Sn4Si3C (space group P3m1), +2.25% biaxial strain in the (0001) plane; GAM; calculated band gap: 0.0 eV